First-principles data

r²SCAN+rVV10 predicts that a C atom (in C6O6W; bonded to O and W; C-O 1.15 Å, C-W 2.05 Å; one of 4 alike) of reacted W(CO)6 (turned into C6H2NO6W (with NH2 from the slab, on Hf)) on aminated monoclinic HfO2(001), with 3.8 bridging NH2 and 3.8 bridging OH per nm² (coverage 0.95 per nm²) (remark: the surface is metastable, as it has a lower form; other products may be lower) has a height above the adsorbate-free surface's top heavy atom of 4.1 Å.